Computed values

| compound | space group | case | method | remark | result |
|---|---|---|---|---|---|
| tetragonal barium titanate | - | Bi substituting for Ba | r2SCAN with HSE06 band edges + a hydrogenic model with r2SCAN's band mass | the perfect host is probably unstable at 0 K; spin-orbit coupling matters here, and is left out; the host's gap is unsure | (+/0) defect level above the top of the valence band 3.31 eV; (+/0) defect level below the bottom of the conduction band 0.00 eV |
| H abstraction step Mo((CH3)3CN)2Cl2* → Mo(CH3C(CH2)(CH3)N)((CH3)3CN)Cl2* + H* on molybdenum(110) at an Cl precoverage of 6.8 nm⁻² | - | periodic surface cell of 1.75 square nanometres | optB88-vdW//rev-vdW-DF2 | the same calculation in rev-vdW-DF2 missed its lab check on clean surfaces' barriers; a ligand has nearly left the adsorbed molecule | activation energy from the adsorbed reactant 1.01 eV |
| ferroelectric orthorhombic hafnium oxide | - | pair made of Al substituting for Hf and Ta substituting for Hf, energetically preferred configuration in each charge state | DD-r2SCAN | not checked against measurements | minimum principal component of the elastic dipole tensor for q = 0 (positive = expansive) -15.2 eV; intermediate eigenvalue of the elastic dipole tensor in charge state 0 (positive for lattice expansion) -12.3 eV; largest principal value of the elastic dipole tensor in charge state 0 (positive for lattice expansion) -1.5 eV |
| oxygen grain boundary diffusion in fcc copper at the Σ9 (114)[1-10] symmetric tilt GB | - | - | r2SCAN | this method missed its lab check | excess energy of O on a substitutional site over the most favorable O configuration there 0.58 eV; energy of O in the interstitial position above its ground-state configuration there 0.00 eV |
| ruthenium aluminide (RuAl) | Pm-3m, cubic | Ir substituting for Ru, chemical potentials bounded by the elemental phases or spontaneous vacancy formation, competing compounds not considered | optB86b-vdW on r2SCAN geometries | not checked against measurements | solution energy of Ir under Ru-rich conditions, relative to bulk Ir -0.86 eV; solution energy of Ir under Al-rich conditions, relative to bulk Ir -2.12 eV |
| amorphous In-Ga-Zn-O (In:Ga:Zn = 3:2:1) | - | O atom (bonded to 2 In and 1 Ga; 3.74 Å from the defect) at interstitial H (charge +1; as a hydroxyl; nearest metals Ga at 2.4 Å, In at 2.6 Å, Ga at 2.7 Å, Ga at 2.7 Å and In at 3.2 Å) | HSE06 on r2SCAN geometries | such values missed their lab check; a learned potential made the glass | C_Q(¹⁷O) 5.84 MHz |
| argutite (germanium dioxide) | - | Rh substituting for Ge | DD-RSH-CAM | - | free-to-bound emission linewidth at 300 K (electron capture in charge state 0) 0.67 eV |
| O-vacancy defect in amorphous In2O3 | - | average over samples | DD-PBE0 + transition-state theory with r2SCAN prefactors | a learned potential made the glass; not checked against measurements; some of HISS's saddles weren't converged | trap-limited defect diffusivity at 100 °C as log10(D in cm²/s), EF at the CBM, trapping in charge state 0 -17.4; trap-limited defect diffusivity at 200 °C as log10(D in cm²/s), EF at the CBM, trapping in charge state 0 -13.9 |